crystal; space group; system; method; remark; result
trigonal Sn2SeS3; P-3m1, No. 164; atomically thin sheet, 1 layer; r2SCAN+rVV10; -; IP 6.78 eV
rhombohedral VGe2Sb; R3m, No. 160; -; LDA+SOC; doubtful: it includes the strain energy of another functional's geometry; heat of formation 0.17 eV atom⁻¹
tetragonal Ga2S2Te; I4_1md, No. 109; neutral gallium self-interstitial (Ga_{i}), 30-atom cell, from the pure elements; PBEsol; -; ΔEf 1.77 eV
monoclinic Ga9NbTaZr; Cm, No. 8; -; WC; -; density of states within about 0.4 eV of the Fermi energy 0.222 states/eV per atom
PbSnS2; Amm2; (010) surface, 10.2 Å film; rVV10; doubtful: it includes the strain energy of another functional's geometry; surface energy 0.57 J/m²
MoSeTe; -; atomically thin sheet; PBEsol; doubtful; EA 4.15 eV
delta-TiN; -; (110) surface plane, 10.4 Å film; PBEsol; -; surface energy 3.01 J/m²
hcp Cu; P63/mmc; (0001) surface, 19.1 Å film; revPBE; -; density of states within about 0.2 eV of the Fermi energy 0.340 states/eV per atom